Computed values

| Compound | Space group | System | Method | Result |
|---|---|---|---|---|
| MoAl5 | P6322, no. 182 | beryllium substitutional on aluminum (site 1 of 3), 1 out of 40 | PET-OMat-S (machine-learned potential) | substitutional energy 0.85 eV |
| ordered W0.75Mo0.25Ge0.25Si1.75 | Imm2, no. 44 | neutral antisite tungsten on the silicon sublattice (site 1 of 5), supercell size: 36 atoms | PBEsol | electronic density of states near the Fermi level (within about 0.4 eV) 0.296 states/eV per atom |